| compound | space group | method | width of hyperbolic range [eV] | mean interband ε2 from 800 to 2500 nm |
|---|---|---|---|---|
| Cu6Zn5Ga | Cmmm | r2SCAN | 0.00 | 5.7 |
| SrZnIn3 | Cmcm | r2SCAN | 0.06 | 24 |
| La3Ni7Zn2 | R-3m | r2SCAN | 0.00 | 47 |
| δ-MoN | P63mc | r2SCAN | 0.00 | 56 |
| SrPdAuAl2 | P4/nmm | r2SCAN | 0.00 | 40 |
| Ni3Zn2Ge | Cmmm | r2SCAN | 0.00 | 16 |
| Hf3TiC2Sb2 | P3m1 | r2SCAN | 0.00 | 30 |
| Ir3Zn4 | P63/m | r2SCAN | 0.00 | 43 |
| Y2PdPt3Si4 | P-4m2 | r2SCAN | 0.00 | 27 |
| CaLa4Al5 | P4/mmm | r2SCAN | 0.00 | 31 |
| ordered Sc2Ge0.5Si0.5N | P-6m2 | r2SCAN | 0.00 | 26 |
| Pd3PtAl4 | R3 | r2SCAN | 0.00 | 31 |